We ran r2SCAN on AgAu₉Cr₂ (P4/mmm, No. 123) and found that its average atomic basin volume of chromium from Bader analysis is 11.4 Å³, its average atomic basin volume of silver from Bader analysis is 15.3 Å³ and its average atomic basin volume of gold from Bader analysis is 18.7 Å³.
When AgCTi₂Zr (P4/mmm, No. 123) is calculated with r2SCAN, the average atomic basin volume of zirconium from Bader analysis is 14.3 Å³, the average atomic basin volume of titanium from Bader analysis is 11.5 Å³, the average atomic basin volume of silver from Bader analysis is 28.3 Å³ and the average atomic basin volume of carbon from Bader analysis is 14.4 Å³.
When F₄K₂O₂U (C2/m, No. 12) is calculated with r2SCAN, the average atomic basin volume of potassium from Bader analysis is 19.5 Å³, the average atomic basin volume of uranium from Bader analysis is 14.6 Å³, the average atomic basin volume of oxygen from Bader analysis is 16.1 Å³ and the average atomic basin volume of fluorine from Bader analysis is 15.8 Å³.
We ran r2SCAN on Ca4Cu3Ge (Pmm2) and found that its average atomic basin volume of calcium from Bader analysis is 16.3 Å³, its average atomic basin volume of copper from Bader analysis is 30.9 Å³ and its average atomic basin volume of germanium from Bader analysis is 35.2 Å³.